First-principles data

Task: estimate the r2SCAN+D3(BJ) result for Al3B5N8 in Amm2, No. 38 (at 4 GPa).
Answer: length of lattice vector a 2.640 Å, b 12.56 Å, cell parameter along the c axis 9.527 Å, crystallographic density D_x 2.597 g/cc, average nearest-neighbor distance 1.504 Å and shortest B nearest-neighbour distance 1.419 Å